Simulation summary

With PBEsol, we obtain for digallium pentatelluride (Ga2Te5) (I4/m) a K0 of 23 GPa.

With PET-OMat-S (machine-learned potential), we obtain for NbMo2In9 (Fmmm) a K0 of 85 GPa.

Calculations on Li2CrOCl5 (Cm) with PET-OMat-S (machine-learned potential) yield a K0 of 17 GPa.

Calculations on VNbSiGe (Pmm2) with HSE03 yield a K0 of 173 GPa.

With HSE12s, we obtain for MgIn2SnN4 (I-42m) a K0 of 146 GPa.

With PET-OMAD-S (machine-learned potential), we obtain for PbLaAuSeTe2 (Cmcm) a K0 of 47 GPa.

Calculations on RuAl2 (Cmcm) with PET-OMAD-S (machine-learned potential) yield a K0 of 164 GPa.

Calculations on SnIrF6 (R-3) with PBEsol yield a K0 of 18 GPa.

Calculations on Y2Cu2Ga (Cmmm) with HSE06 yield a K0 of 74 GPa.

Calculations on KSbTe2 (R3m) with PBEsol yield a K0 of 29 GPa.

Calculations on ScInN2 (P4/nmm) with PBEsol yield a K0 of 195 GPa.

Calculations on Ti2ZnSn (I-4m2) with PBEsol yield a K0 of 116 GPa.